When the (100) facet of tetragonal hafnium aluminum phosphide (Hf4AlP) in I422, No. 97 (16.3 Å film) is calculated with HSE06, the calculated band gap is 0.00 eV.